Calculated properties

Crystal  Symmetry  Case  Method  Remark  Result
cesium mercury scandium telluride (CsHgScTe3)  Cmcm  temperature: 300  Boltzmann equation in PET-MAD, on a structure that the potential relaxed and DFT didn't  -  mean phonon thermal conductivity κph at room temperature from the Peierls-Boltzmann equation with a learned interatomic potential 0.63 W/m·K; MLIP-BTE lattice thermal conductivity κL in the best-conducting direction at room temperature 0.96 W/m·K; smallest eigenvalue of κ_lat (ML potential, phonon BTE, T = 300 K) 0.25 W/m·K; lattice thermal conductivity anisotropy ratio κ_max/κ_min at room temperature (BTE, machine-learned potential) 3.88; mean phonon thermal conductivity κph at room temperature for isotopically pure material (Boltzmann transport, machine-learned force field) 0.64 W/m·K; average fractional linewidth Γ/ω at room temperature from the phonon BTE with an ML potential 5.92 %
cesium barium lead oxide (Cs6BaPb8O12)  R3  temperature: 300  Boltzmann equation in PET-MAD, on a structure that the potential relaxed and DFT didn't  -  mean phonon thermal conductivity κph at room temperature from the Peierls-Boltzmann equation with a learned interatomic potential 0.50 W/m·K; MLIP-BTE lattice thermal conductivity κL in the best-conducting direction at room temperature 0.51 W/m·K; smallest eigenvalue of κ_lat (ML potential, phonon BTE, T = 300 K) 0.47 W/m·K; lattice thermal conductivity anisotropy ratio κ_max/κ_min at room temperature (BTE, machine-learned potential) 1.09; mean phonon thermal conductivity κph at room temperature for isotopically pure material (Boltzmann transport, machine-learned force field) 0.50 W/m·K; average fractional linewidth Γ/ω at room temperature from the phonon BTE with an ML potential 7.67 %
LiLa2SbO6  P21/c  temperature: 300  Boltzmann equation in PET-MAD, on a structure that the potential relaxed and DFT didn't  -  mean phonon thermal conductivity κph at room temperature from the Peierls-Boltzmann equation with a learned interatomic potential 2.46 W/m·K; MLIP-BTE lattice thermal conductivity κL in the best-conducting direction at room temperature 2.74 W/m·K; smallest eigenvalue of κ_lat (ML potential, phonon BTE, T = 300 K) 2.24 W/m·K; lattice thermal conductivity anisotropy ratio κ_max/κ_min at room temperature (BTE, machine-learned potential) 1.22; mean phonon thermal conductivity κph at room temperature for isotopically pure material (Boltzmann transport, machine-learned force field) 2.46 W/m·K; average fractional linewidth Γ/ω at room temperature from the phonon BTE with an ML potential 3.66 %
AlSiSb  Imm2  temperature: 300  Boltzmann equation in PET-MAD, on a structure that the potential relaxed and DFT didn't  -  mean phonon thermal conductivity κph at room temperature from the Peierls-Boltzmann equation with a learned interatomic potential 43.23 W/m·K; MLIP-BTE lattice thermal conductivity κL in the best-conducting direction at room temperature 49.03 W/m·K; smallest eigenvalue of κ_lat (ML potential, phonon BTE, T = 300 K) 39.16 W/m·K; lattice thermal conductivity anisotropy ratio κ_max/κ_min at room temperature (BTE, machine-learned potential) 1.25; mean phonon thermal conductivity κph at room temperature for isotopically pure material (Boltzmann transport, machine-learned force field) 44.64 W/m·K; average fractional linewidth Γ/ω at room temperature from the phonon BTE with an ML potential 0.45 %
GeV2O6  C2/m  temperature: 300  Boltzmann equation in PET-OMat, on a structure that the potential relaxed and DFT didn't  without scattering by spins  mean phonon thermal conductivity κph at room temperature from the Peierls-Boltzmann equation with a learned interatomic potential 15.43 W/m·K; MLIP-BTE lattice thermal conductivity κL in the best-conducting direction at room temperature 22.21 W/m·K; smallest eigenvalue of κ_lat (ML potential, phonon BTE, T = 300 K) 11.20 W/m·K; lattice thermal conductivity anisotropy ratio κ_max/κ_min at room temperature (BTE, machine-learned potential) 1.98; mean phonon thermal conductivity κph at room temperature for isotopically pure material (Boltzmann transport, machine-learned force field) 15.56 W/m·K; κL along a at room temperature (MLIP, BTE) 12.42 W/m·K
Na4Tl4Al6Si6O24ClF  P23  temperature: 300  Boltzmann equation in PET-MAD, on a structure that the potential relaxed and DFT didn't  -  mean phonon thermal conductivity κph at room temperature from the Peierls-Boltzmann equation with a learned interatomic potential 0.98 W/m·K; MLIP-BTE lattice thermal conductivity κL in the best-conducting direction at room temperature 0.98 W/m·K; smallest eigenvalue of κ_lat (ML potential, phonon BTE, T = 300 K) 0.98 W/m·K; lattice thermal conductivity anisotropy ratio κ_max/κ_min at room temperature (BTE, machine-learned potential) 1.00; mean phonon thermal conductivity κph at room temperature for isotopically pure material (Boltzmann transport, machine-learned force field) 0.98 W/m·K; average fractional linewidth Γ/ω at room temperature from the phonon BTE with an ML potential 6.92 %
platinum tin oxide (PtSnO4)  C2/m  temperature: 300  Boltzmann equation in PET-MAD, on a structure that the potential relaxed and DFT didn't  -  mean phonon thermal conductivity κph at room temperature from the Peierls-Boltzmann equation with a learned interatomic potential 27.16 W/m·K; MLIP-BTE lattice thermal conductivity κL in the best-conducting direction at room temperature 53.92 W/m·K; smallest eigenvalue of κ_lat (ML potential, phonon BTE, T = 300 K) 10.27 W/m·K; lattice thermal conductivity anisotropy ratio κ_max/κ_min at room temperature (BTE, machine-learned potential) 5.25; mean phonon thermal conductivity κph at room temperature for isotopically pure material (Boltzmann transport, machine-learned force field) 27.70 W/m·K; average fractional linewidth Γ/ω at room temperature from the phonon BTE with an ML potential 0.70 %
2H-LiNbSe2  P63/mmc  temperature: 300  Boltzmann equation in PET-MAD, on a structure that the potential relaxed and DFT didn't  -  mean phonon thermal conductivity κph at room temperature from the Peierls-Boltzmann equation with a learned interatomic potential 10.67 W/m·K; MLIP-BTE lattice thermal conductivity κL in the best-conducting direction at room temperature 14.31 W/m·K; smallest eigenvalue of κ_lat (ML potential, phonon BTE, T = 300 K) 3.39 W/m·K; lattice thermal conductivity anisotropy ratio κ_max/κ_min at room temperature (BTE, machine-learned potential) 4.22; mean phonon thermal conductivity κph at room temperature for isotopically pure material (Boltzmann transport, machine-learned force field) 11.32 W/m·K; average fractional linewidth Γ/ω at room temperature from the phonon BTE with an ML potential 1.97 %
TiSnO4  I41md  temperature: 300  Boltzmann equation in PET-MAD, on a structure that the potential relaxed and DFT didn't  -  mean phonon thermal conductivity κph at room temperature from the Peierls-Boltzmann equation with a learned interatomic potential 5.14 W/m·K; MLIP-BTE lattice thermal conductivity κL in the best-conducting direction at room temperature 6.36 W/m·K; smallest eigenvalue of κ_lat (ML potential, phonon BTE, T = 300 K) 4.53 W/m·K; lattice thermal conductivity anisotropy ratio κ_max/κ_min at room temperature (BTE, machine-learned potential) 1.40; mean phonon thermal conductivity κph at room temperature for isotopically pure material (Boltzmann transport, machine-learned force field) 5.16 W/m·K; average fractional linewidth Γ/ω at room temperature from the phonon BTE with an ML potential 4.70 %
lanthanum tungsten oxide (La2WO6)  C2/c  temperature: 300  Boltzmann equation in PET-MAD, on a structure that the potential relaxed and DFT didn't  -  mean phonon thermal conductivity κph at room temperature from the Peierls-Boltzmann equation with a learned interatomic potential 2.06 W/m·K; MLIP-BTE lattice thermal conductivity κL in the best-conducting direction at room temperature 2.46 W/m·K; smallest eigenvalue of κ_lat (ML potential, phonon BTE, T = 300 K) 1.81 W/m·K; lattice thermal conductivity anisotropy ratio κ_max/κ_min at room temperature (BTE, machine-learned potential) 1.36; mean phonon thermal conductivity κph at room temperature for isotopically pure material (Boltzmann transport, machine-learned force field) 2.06 W/m·K; average fractional linewidth Γ/ω at room temperature from the phonon BTE with an ML potential 2.57 %
Cu2GeO3  Cm  temperature: 300  Boltzmann equation in PET-MAD, on a structure that the potential relaxed and DFT didn't  -  mean phonon thermal conductivity κph at room temperature from the Peierls-Boltzmann equation with a learned interatomic potential 6.23 W/m·K; MLIP-BTE lattice thermal conductivity κL in the best-conducting direction at room temperature 8.70 W/m·K; smallest eigenvalue of κ_lat (ML potential, phonon BTE, T = 300 K) 4.87 W/m·K; lattice thermal conductivity anisotropy ratio κ_max/κ_min at room temperature (BTE, machine-learned potential) 1.79; mean phonon thermal conductivity κph at room temperature for isotopically pure material (Boltzmann transport, machine-learned force field) 6.34 W/m·K; average fractional linewidth Γ/ω at room temperature from the phonon BTE with an ML potential 1.90 %
MnSiTeO6  P312  temperature: 300  Boltzmann equation in PET-OMat, on a structure that the potential relaxed and DFT didn't  -  mean phonon thermal conductivity κph at room temperature from the Peierls-Boltzmann equation with a learned interatomic potential 8.85 W/m·K; MLIP-BTE lattice thermal conductivity κL in the best-conducting direction at room temperature 10.66 W/m·K; smallest eigenvalue of κ_lat (ML potential, phonon BTE, T = 300 K) 5.23 W/m·K; lattice thermal conductivity anisotropy ratio κ_max/κ_min at room temperature (BTE, machine-learned potential) 2.04; mean phonon thermal conductivity κph at room temperature for isotopically pure material (Boltzmann transport, machine-learned force field) 8.96 W/m·K; average fractional linewidth Γ/ω at room temperature from the phonon BTE with an ML potential 1.20 %